{"compound": "Mo3V", "space_group": "Fm-3m", "method": "r2SCAN meta-GGA", "density ρ [g cm⁻³]": 9.346, "average nearest-neighbour interatomic distance [Å]": 2.694, "lattice constant a [Å]": 6.221, "average Mo-site bond length (8 nearest neighbors) [Å]": 2.694}
{"compound": "GaRh2Li", "space_group": "Fm-3m", "method": "r2SCAN meta-GGA", "density ρ [g cm⁻³]": 9.182, "average nearest-neighbour interatomic distance [Å]": 2.550, "lattice constant a [Å]": 5.890, "average Ga-site bond length (8 nearest neighbors) [Å]": 2.550}
{"compound": "Rh3TiY2", "space_group": "P4/mmm", "method": "r2SCAN meta-GGA", "density ρ [g cm⁻³]": 8.149, "average nearest-neighbour interatomic distance [Å]": 2.802, "lattice constant a [Å]": 3.219, "lattice parameter c [Å]": 10.51, "average Y-site bond length (14 nearest neighbors) [Å]": 3.125}
{"compound": "IrPtAg2Cu6", "space_group": "Pm", "method": "r2SCAN meta-GGA", "density ρ [g cm⁻³]": 12.15, "average nearest-neighbour interatomic distance [Å]": 2.584, "lattice constant a [Å]": 4.691, "unit-cell edge length b [Å]": 2.679, "lattice parameter c [Å]": 10.82, "∠(a, c) of the conventional cell [deg]": 98.50}
{"compound": "BaSbO3", "space_group": "R-3", "method": "HSE06 hybrid DFT", "density ρ [g cm⁻³]": 6.723, "average nearest-neighbour interatomic distance [Å]": 2.189, "lattice constant a [Å]": 5.996, "lattice parameter c [Å]": 14.62, "avg. distance from Sb to its 6 NNs [Å]": 2.125}
{"compound": "Zr4PdZn", "space_group": "Cmmm", "method": "r2SCAN meta-GGA", "density ρ [g cm⁻³]": 7.332, "average nearest-neighbour interatomic distance [Å]": 2.922, "lattice constant a [Å]": 4.571, "unit-cell edge length b [Å]": 11.58, "lattice parameter c [Å]": 4.594, "average Zn-site bond length (12 nearest neighbors) [Å]": 3.031}
{"compound": "Pt2YBa", "space_group": "P4/mmm", "method": "r2SCAN meta-GGA", "density ρ [g cm⁻³]": 10.49, "average nearest-neighbour interatomic distance [Å]": 3.070, "lattice constant a [Å]": 3.602, "lattice parameter c [Å]": 7.523, "average Ba-site bond length (14 nearest neighbors) [Å]": 3.511}
{"compound": "Sn4SeTe3", "space_group": "Pmmm", "method": "r2SCAN meta-GGA", "density ρ [g cm⁻³]": 6.267, "average nearest-neighbour interatomic distance [Å]": 3.107, "lattice constant a [Å]": 4.435, "unit-cell edge length b [Å]": 6.309, "lattice parameter c [Å]": 8.870, "average Sn-site bond length (6 nearest neighbors) [Å]": 3.143}
{"compound": "TlAu2Y", "space_group": "Fm-3m", "method": "r2SCAN meta-GGA", "density ρ [g cm⁻³]": 13.07, "average nearest-neighbour interatomic distance [Å]": 3.049, "lattice constant a [Å]": 7.041, "average Tl-site bond length (8 nearest neighbors) [Å]": 3.049}
{"compound": "Sn2SeS", "space_group": "I4_1/amd", "method": "DFT (PBEsol)", "density ρ [g cm⁻³]": 5.781, "average nearest-neighbour interatomic distance [Å]": 2.868, "lattice constant a [Å]": 5.854, "lattice parameter c [Å]": 11.69, "average Sn-site bond length (10 nearest neighbors) [Å]": 3.389}
{"compound": "AlRuMo6", "space_group": "Pm-3", "method": "r2SCAN meta-GGA", "density ρ [g cm⁻³]": 9.598, "average nearest-neighbour interatomic distance [Å]": 2.540, "lattice constant a [Å]": 4.956, "average Ru-site bond length (12 nearest neighbors) [Å]": 2.774}
{"compound": "Ba2SrGa2O6", "space_group": "C2/m", "method": "r2SCAN meta-GGA", "density ρ [g cm⁻³]": 5.181, "average nearest-neighbour interatomic distance [Å]": 1.999, "lattice constant a [Å]": 10.42, "unit-cell edge length b [Å]": 6.123, "lattice parameter c [Å]": 6.757, "∠(a, c) of the conventional cell [deg]": 117.3}